Simulation summary

## Ru(0001)-(1×1)-H with H in all fcc hollows, surface Ru atom (bonded to 2 H and 9 Ru, and to C of the adsorbate; 0.1 Å above the adsorbate-free surface's top heavy atom) beside intact adsorbed CF2, coverage 0.99 per nm²
RPBE ΔSCF on r²SCAN+rVV10 geometries results
remark: its lab check passed, but had no case like this; at best metastable, as a reacted form is lower; a bond of the surface opens
Ru 3d5/2 BE (vs. E<sub>F</sub>, one-point calibration to experiment): 279.88 eV
ruthenium 3d5/2 core-electron binding energy shift (ΔCEBE) from the same level in the substrate: -0.12 eV